{"compound": "hydroxylated monoclinic HfO2(-111), with 2.3 terminal OH and 2.3 bridging OH per nm²", "system": "O atom (in MoO2; bonded to Mo) of the adsorbed product of the step O-H* + O-MoO2Cl* → (O)2MoO2* + HCl (earlier: MoO2Cl2 binds at O-H and loses Cl as HCl), coverage 0.76 per nm²", "method": "r2SCAN ΔSCF on r2SCAN+rVV10 geometries", "remark": "not checked against measurements; the product may have lower forms", "O 1s XPS chemical shift referenced to the O atom bonded to Mo in the free MoO2Cl2 molecule [eV]": -3.09, "initial-state contribution to the O 1s core-level shift relative to O bonded to Mo in gas-phase MoO2Cl2 [eV]": -1.76, "electronic relaxation part of the oxygen 1s XPS shift, referenced to O attached to Mo in MoO2Cl2 vapour [eV]": -1.33}
{"compound": "amorphous SiO2 on monolayer MoS2", "system": "O atom (bonded to 2 Si at 1.62 Å with an angle of 129°; 5.3 Å from the defect's centre; 6.3 Å into the amorphous SiO2 from the interface) at an O vacancy (charge 0; 2.7 Å into the amorphous SiO2 from the interface) in a stack", "method": "PBEsol ΔSCF on HSE06+D3(BJ) geometries", "remark": "atoms' shifts narrowly missed their lab check; one small model of the interface", "change in the same atom's O 1s binding energy on introducing the defect [eV]": 0.01, "O 1s chemical shift due to initial-state effects, relative to the same atom in the defect-free system [eV]": 0.02, "final-state contribution to the O 1s core-level shift relative to the same atom without the defect [eV]": -0.01}
{"compound": "4H-silicon carbide", "system": "Cl_C-Ti_Si complex, 4H polytype, charge +2, spin 1/2, on the quasi-cubic site of C and the quasi-cubic site of Si, about Cs symmetry, nucleus: Cl with 3 Si at 2.28 to 2.31 Å and 1 Ti at 2.42 Å, part of the defect, 2.42 Å from the atom with the most spin", "method": "PBEsol on HSE06 geometries", "quadrupolar coupling constant CQ of chlorine-35 [MHz]": 5.97, "N↑ − N↓ in the atom's Voronoi cell [electrons]": 0.040}
{"compound": "uncovered (111) face of copper", "system": "N atom (bonded to C and W) of intact adsorbed W(NtBu)2(NMe2)2, at a coverage of 0.67/nm²", "method": "r2SCAN ΔSCF on r2SCAN+rVV10 geometries", "remark": "not checked against measurements", "initial-state part of the N 1s shift (relative to N bonded to C and W in gaseous W(NtBu)2(NMe2)2, after adding the adsorbate-free surface's work function) [eV]": 2.09}
{"compound": "gas-phase proton-transfer reaction TaBr5 + H2O2 → Ta(OOH)Br4 + HBr", "method": "ωB97X-D3(BJ)", "entropy change of the reaction at 298 K and 1 bar [J/(mol K)]": -14.4, "zero-point energy correction to the reaction enthalpy [kJ mol⁻¹]": -7.4}
{"compound": "polar Pca2_1 Hf0.5Zr0.5O2(001) slab between two RuAl(110) electrodes held at the same potential", "system": "8 cation planes thick, ordered alloy, CsCl-type RuAl strained to fit the film, abrupt single-domain model, polarization counted from cubic fluorite, with 1/2 O removed and 1/2 F added for each outermost cation at its top interface, at the bottom electrode", "method": "r2SCAN+rVV10", "remark": "this method missed its lab check; includes any change in the interface's bonding", "electron barrier change ΔΦn upon polarization switching (away from the electrode minus toward it) [eV]": 0.00, "effective screening length λ_eff [Å]": 0.000}
{"compound": "gallium zinc oxide (amorphous, 1 Ga per 2 Zn)", "system": "Zn atom (bonded to 4 O; 2.97 Å from the defect) at interstitial H (charge -1; as a hydroxyl; nearest metals Ga at 2.3 Å, Ga at 2.5 Å, Ga at 2.5 Å, Zn at 3.0 Å and Zn at 3.5 Å)", "method": "r²SCAN", "remark": "such values missed their lab check; a learned potential made the glass; metals trap two of the electrons, and in HSE06 such forms are almost never as stable as charge +1", "⁶⁷Zn C_Q [MHz]": -13.8, "asymmetry ηQ of the quadrupole coupling tensor": 0.64}
{"compound": "zinc- and germanium-codoped wurtzite GaN, with 25% and 25% of cation sites occupied, respectively", "system": "σ = 0, Ga24Zn12Ge12N48 SQS (one configuration), lowest path found for P reversal of 48 f.u., no constraint on the path", "method": "r²SCAN", "remark": "not checked against measurements", "ΔEsw (switching barrier) [meV per formula unit]": 111.2}
{"compound": "initially bare tetragonal SrTiO3(001), SrO-ended, after adsorbing 7.4 HBr per nm²", "system": "1.21 nm² cell", "method": "r2SCAN+rVV10", "remark": "a rebuilt layer, which a real surface needn't reach; from a provisional projection", "back-bond strength as mean ICOHP before modification, Sr–O bonds that stay intact at surface Sr bonding to 1 added Br [eV]": -0.63, "mean ICOHP per intact Sr–O back bond in the modified surface, surface Sr carrying 1 added Br [eV]": -0.59}
{"compound": "a-SiO2 with 4.1 OH/nm²", "system": "etch step (*O)3Si(OH) + HCl(g) + H2O(g) → (*O)3SiCl + H2O(g) + H2O(g) (HCl replacing OH, with H2O as the proton's relay), starting geometry around one Si atom: Si-O bonds of 1.59, 1.61, 1.64 and 1.65 Å, in a cell of 1.45 nm²", "method": "r2SCAN+rVV10", "remark": "a proton is already shared or passed in the adsorbed state; one patch of a glass that a learned potential made; one site of one small amorphous model; the surface is metastable, as it has a lower form", "ZPE correction to the coadsorption energy of the two reactant molecules before reaction [eV]": 0.14}
{"compound": "amorphous indium gallium zinc oxide with an atomic ratio of In:Ga:Zn = 1:3:2", "system": "O atom (neighbours Ga at 1.96 Å (which has 5 O), Zn at 2.04 Å (5 O), In at 2.11 Å (6 O), Ga at 2.16 Å (5 O)), quenched structure 8, no defects, broadening of 1 eV, energy axis shifted so the ZnO peak matches experiment", "method": "r2SCAN with half a core hole", "remark": "not checked against measurements; a learned potential made the glass", "O K-edge XANES peak height (absolute cross section, peak 1 of 4) [Mb]": 1.01, "cross section at the 2nd of 4 maxima in the O K-edge NEXAFS [Mb]": 0.86, "O K-edge XANES peak cross-section (peak 3 of 4) [Mb]": 0.75, "O K-edge XAS peak cross-section (peak 4 of 4) [Mb]": 0.56}
{"compound": "C replacing Si near the interface between nitrided SiO2 and the 4H-SiC(11-20) substrate", "system": "0.9 Å into the 4H-SiC from interface 1, at a site bonded to 1 C + 2 N + 1 O", "method": "TASK", "remark": "one site in one model; the same calculation in HSE06 missed its lab check", "effective correlation energy U for defect charge q = 0 [eV]": 3.13, "effective correlation energy U for defect charge q = -1 [eV]": 0.26}